Computed values

| Crystal | Space group | System | Theory | Remark | Heat of solution from its element [eV] |
|---|---|---|---|---|---|
| Y$_{5}$Ru$_{2}$ | C2/c, no. 15 | dilute Mn impurity | DFT-r2SCAN | it replaces Y; with a chemical potential of -0.26 eV for the replaced atom | 0.54 |